crystal & case & method & remark & average back-bond ICOHP to Au before surface modification (bonds that stay intact, surface Au that receives 1 added Br) [eV] & ⟨ICOHP⟩ of intact Au–Au backbonds, after modification, surface Au with 1 added Br [eV] \\
\hline
gold (100) surface, bare before adsorption, with 0.7 × 10¹⁴ Br atoms/cm² adsorbed & cell area 1.34 nm² & r2SCAN+rVV10 & from a provisional projection & -0.71 & -0.64 \\